Calculated properties

An O atom (bonded to 1 In and 2 Ga; to 1 In, 2 Ga and 1 Zn without the defect; 2.37 Å from the defect) at interstitial H (charge -1; as a hydroxyl; nearest metals Ga at 2.3 Å, Ga at 2.3 Å, Zn at 2.4 Å, Zn at 2.5 Å and In at 3.2 Å) in non-crystalline InGaZnO4 formed by cooling at 270 kelvin per picosecond was studied in LAK on r2SCAN geometries (remark: such values missed their lab check; a learned potential made the glass; metals trap two of the electrons, and in HSE06 such forms are almost never as stable as charge +1; includes a lasting rearrangement of the glass), where its ¹⁷O quadrupole coupling C_Q (eQV_zz/h) equals 3.33 MHz.